First-principles data

With mTASK, we obtain for orthorhombic Co6Ir6WMoTa2 (space group Imm2) (remark: doubtful: the cells may be in different spin or electronic states, so their differences needn't come from the stated change) a density of states within about 0.4 eV of the Fermi level of 0.655 states/eV per atom.
Calculations on the (001) surface of orthorhombic WUC2 (space group Pnma) (thickness t = 16.5 Å) with PBEsol+SOC yield a density of states within about 0.2 eV of the Fermi level of 1.212 states/eV per atom.
Calculations on a neutral vacancy on the sodium sublattice in rhombohedral Bi2Au3Na2Rb (space group R-3m) (cell size N_atoms = 32) with r2SCAN yield a mean outward shift of the defect site's first shell of neighbours of -0.048 Å and a largest shift of a host atom of 1.159 Å.
Calculations on the (110) surface of orthorhombic AlTi3O (space group Cmcm) (thickness t = 8.7 Å) with SevenNet-l3i5 (machine-learned potential) yield a surface energy of 1.46 J/m2.
Calculations on orthorhombic Pd2GdSiGe (space group Cmcm) with SevenNet-0 (machine-learned potential) yield a shear modulus (Hill average) of 28.52 GPa, a Young's modulus (Hill average) of 79.12 GPa, a highest zone-centre vibration of the computed cell of 329.1 cm⁻¹, an energy of mixing from GdPd2Si2 and GdPd2Ge2 in the I4/mmm structure of -18.19 meV/atom, a Poisson's ratio (Hill average) of 0.387 and a longitudinal speed of sound in a polycrystal of 4.242 km/s.
With r2SCAN, we obtain for a tungsten-on-molybdenum substitution (next to 4 Mo, 1 Ta and 3 Ti) in orthorhombic Mo8TaTi3 (space group Immm) (1/24 substitution) a lattice constant a of 4.453 Å, a lattice constant b of 8.897 Å, a lattice constant c of 9.610 Å, a mean distance from the doped site to its 8 nearest neighbours of 2.731 Å and a change in volume per atom of 0.066 %.
Calculations on a neutral Ba vacancy in BaNi2Ga2 (space group Cmcm) (30-atom cell, from the pure elements) with HSE06 (remark: doubtful: it includes the strain energy of another functional's geometry) yield a formation energy of 3.10 eV.
With PBEsol, we obtain for tetragonal BiMnNa (space group P4/nmm) a largest spin moment on one atom of 3.846 μB. In the lab, it shows an ordered moment of 4.58 μB (PbFCl type, for Mn, extrapolated to 0 K).
Calculations on tetragonal AgPd2Cr (space group P4/mmm) with PET-OMat-S (machine-learned potential) yield an elastic constant C44 of 89.06 GPa, a Poisson's ratio (Hill average) of 0.305, a longitudinal speed of sound in a polycrystal of 4.495 km/s, a transverse speed of sound in a polycrystal of 2.381 km/s and an elastic Debye temperature of 316.9 K.
Calculations on the neutral nitrogen interstitial in rhombohedral AlIn3Pd4 (space group R3) (32-atom simulation cell, with respect to the elemental phases) with r2SCAN (remark: doubtful) yield a formation energy of 2.21 eV.
Calculations on the (100) surface of orthorhombic CuY3O (space group Cmcm) (thickness t = 5.3 Å) with r²SCAN+D3(BJ)-ATM (remark: doubtful: it includes the strain energy of another functional's geometry) yield a surface energy of 1.40 J/m2.
With r2SCAN, we obtain for the (110) surface of tetragonal BiCa (space group P4/mmm) (thickness t = 10.5 Å) a mean distance to the nearest neighbour of 3.364 Å, a distance between the film's outermost nuclei of 8.017 Å and a shortest distance between two atoms of 3.319 Å.
With BEEF-vdW, we obtain for a sodium-on-bismuth substitution in skippenite (Bi2Se2Te) (1/14 substitution) (remark: doubtful: it includes the strain energy of another functional's geometry) a substitution energy of 0.21 eV.
Calculations on monoclinic ZnCu2SiO4 (space group C2/m) with HSE06 yield a shortest distance between two atoms of 1.756 Å.
Calculations on the (001) surface of tetragonal Ag4TeO5 (space group I4/m) (thickness t = 3.9 Å) with PBEsol yield an electron affinity of 5.49 eV.
With HISS, we obtain for a tellurium-on-selenium substitution in a sheet of AgScP2Se6 (1/18 substitution) an electron affinity of 3.60 eV.
Calculations on an indium-on-boron substitution in triclinic BiBaBS4 (space group P-1) (1/6 substitution) with LDA (remark: doubtful: it includes the strain energy of another functional's geometry) yield a substitution energy of 0.97 eV.
Calculations on a neutral vacancy on the nitrogen sublattice in famatinite-type Ga3InN4 (cell size N_atoms = 32) with r2SCAN yield a mean outward shift of the defect site's first shell of neighbours of -0.035 Å and a largest shift of a host atom of 0.342 Å.
Calculations on the (110) surface of PtNi5 (space group P4/mmm) (7.3 Å film) with r2SCAN yield a mean distance to the nearest neighbour of 2.403 Å, a distance between the film's outermost nuclei of 5.754 Å and a shortest distance between two atoms of 2.346 Å.
Calculations on a bromine-on-sulfur substitution in orthorhombic FeLiCsS2 (space group Cmme) (1/12 substitution) with HISS yield a calculated widest gap near the Fermi level of 2.082 eV, a calculated gap between filled and empty levels of 2.082 eV, a net spin moment of the cell of 23 μB and a largest spin moment on one atom of 3.571 μB.
With HSE06, we obtain for Ge substituting for Al (site 2 of 4) in In2Al4As5Sb (space group P3m1) (1 in 16) (remark: doubtful) a net spin moment of the cell of 0.500 μB and a largest spin moment on one atom of 0.082 μB.
With PBEsol, we obtain for a neutral indium-on-scandium antisite defect (next to 8 Au, 3 In and 3 Sc) in trigonal InAu3Sc2 (space group P-3m1) (36-atom simulation cell, with respect to the elemental phases) a formation energy of 1.62 eV.
Calculations on a platinum-on-molybdenum substitution in orthorhombic MoTiSi (space group Pnma) (1/8 substitution) with r2SCAN yield a substitution energy of -0.19 eV.
Calculations on orthorhombic Cu3SrO4 (space group Cmmm) with r²SCAN+D3(BJ) yield a largest spin moment on one atom of 0.575 μB.
With HSE06, we obtain for a hafnium-on-scandium substitution in wolframite-type scandium orthotantalate (1/4 substitution) (remark: doubtful: it includes the strain energy of another functional's geometry) a substitution energy of 1.99 eV.
Calculations on a neutral bismuth-on-arsenic antisite defect in monoclinic Sc4PAsBi2 (space group P2/m) (cell size N_atoms = 32) with vdW-DF3-opt1 yield a density of states within about 0.4 eV of the Fermi level of 0.326 states/eV per atom.
With PBEsol+DMFT, we obtain for a manganese-on-boron substitution in chalcopyrite CuBS2 (1/8 substitution) a largest lasting moment of a d shell in the paramagnet of 4.378 μB and a largest instantaneous moment of a d shell of 4.459 μB.
With PBEsol, we obtain for Mo15Si2Sb10 (space group Cm) (close pair) a density of states within about 0.4 eV of the Fermi level of 0.578 states/eV per atom and an interaction energy of the pair (negative for attraction) of -0.058 eV.
With PBEsol, we obtain for a neutral O vacancy (site 1 of 7) in Gd2CuS2Te2O14 (space group P-1) (42-atom cell) a net spin moment of the cell of 30 μB and a largest spin moment on one atom of 6.882 μB.
With PBEsol, we obtain for a (001)-oriented film of PbF3 (t ≈ 9 Å, outermost F atoms replaced with Cl) an ionization potential of 7.80 eV.
With PBEsol, we obtain for the (010) surface of monoclinic PtLa6Se5 (space group C2/m) (thickness t = 12.8 Å) a work function of 2.69 eV.
Calculations on a zinc-on-magnesium substitution (next to 4 Ag and 4 Mg) in cubic AgLaMg2 (space group F-43m) (1/16 substitution) with r²SCAN+SOC (remark: doubtful: it includes the strain energy of another functional's geometry) yield a substitution energy of 0.32 eV.